- TaN(001)/a-Al₂O₃/TaN(001) stack, interface no. 1: LAK (remark: one small model of the interface; the same calculation in HSE06 failed its lab check on electron barriers) hole barrier height from the Fermi level to the oxide VBM 4.11 eV
- stack of monoclinic HfO2(010) between TiN(001) electrodes with 7.5 more O per nm², interface no. 1: LAK (remark: one small model of the interface; the same calculation in HSE06 failed its lab check on electron barriers) hole barrier height from the Fermi level to the oxide VBM 2.76 eV
- a stack of monoclinic HfO2(010) between W(110) electrodes with 5.6 more O per nm², interface 1: LAK (remark: one small model of the interface; the same calculation in HSE06 failed its lab check on electron barriers) hole barrier height from the Fermi level to the oxide VBM 3.62 eV
- stack of orthorhombic Hf0.5Zr0.5O2 between W(001) electrodes with 6.0 more O per nm², interface no. 1: DFT-HSE06 (remark: one small model of the interface; this method failed its lab check on electron barriers) hole barrier height from the Fermi level to the oxide VBM 3.97 eV